Q: What does r2SCAN give for CoNbTi [#63]?
A: The net magnetic moment μ is 0.30 Bohr magnetons per atom.

Q: What does r2SCAN give for VCo5Ga2 [I4/mmm]?
A: The net magnetic moment μ is 0.91 Bohr magnetons per atom.